Computed values

a Ga dangling bond (backed by three N) near the interface of SiO2 on the polar faces of Al0.25Ga0.75N, 0.6 Å into the Al0.25Ga0.75N from interface 1, the metal face, (0001), of Al0.25Ga0.75N against SiO2, total charge 0, reaction: among the atoms of Ga• + HCl, a step that breaks Ga-Cl, Ga-H, Ga-O and Cl-H and forms Al-Cl and O-H by HISS (remark: one path at one site in one model; not checked against measurements) => relative energy of the initial state (zero: separated neutral dangling bond and HCl gas molecule) -0.29 eV, FS energy referenced to the separated reactants, neutral dangling bond and gas-phase HCl -1.28 eV
near-interface indium dangling bond (backed by two phosphorus atoms and one oxygen atom) in a stack of Al2O3 on indium-terminated InP(001), 0.4 Å into the InP from interface 2, the lower cation-terminated (001) face of InP against Al2O3, total charge 0, reaction: In• + HCl → In-Cl + H by LC-ωPBE (remark: one path at one site in one model; the dangling bond's spin starts on another atom; the released atom ends up bonded, not free; may include a change elsewhere in the stack; not checked against measurements) => relative energy of the initial state (zero: separated neutral dangling bond and HCl gas molecule) 0.45 eV, energy of the transition state with respect to the neutral dangling bond plus free HCl 0.64 eV, FS energy referenced to the separated reactants, neutral dangling bond and gas-phase HCl -1.23 eV
a Si dangling bond (backed by three Si) near the interface of HfO2 on Si(001), 0.6 Å into the Si from interface 1, the upper (001) face of Si against HfO2, total charge 0, reaction: Si• + HCl → Si-Cl + H by LC-ωPBE (remark: one path at one site in one model; the bonds that change differ from those named; the released atom ends up bonded, not free; not checked against measurements) => relative energy of the initial state (zero: separated neutral dangling bond and HCl gas molecule) 1.45 eV, energy of the transition state with respect to the neutral dangling bond plus free HCl 1.57 eV, FS energy referenced to the separated reactants, neutral dangling bond and gas-phase HCl -0.18 eV
dangling bond on a Si atom back-bonded to two Si atoms and one O atom near the HfO2/SiO2/Si(001) interface (model 2), 0.5 Å into the Si from interface 1, the upper (001) face of Si against SiO2, total charge 0, reaction: Si• + HCl → Si-Cl + H by HISS (remark: one path at one site in one model; not checked against measurements) => relative energy of the initial state (zero: separated neutral dangling bond and HCl gas molecule) -0.03 eV, energy of the transition state with respect to the neutral dangling bond plus free HCl 0.65 eV, FS energy referenced to the separated reactants, neutral dangling bond and gas-phase HCl 0.01 eV, ΔE_rxn (separated reactants → separated products) -0.04 eV
Si₂Ge≡Ge• centre near the SiO2/relaxed Si0.5Ge0.5(001) interface, 0.5 Å into the Si0.5Ge0.5 from interface 2, total charge 0, reaction: Ge• + HCl → Ge-Cl + H by DFT-HSE06 (remark: one path at one site in one model; the released atom ends up bonded, not free; not checked against measurements) => relative energy of the initial state (zero: separated neutral dangling bond and HCl gas molecule) 0.81 eV, FS energy referenced to the separated reactants, neutral dangling bond and gas-phase HCl 0.19 eV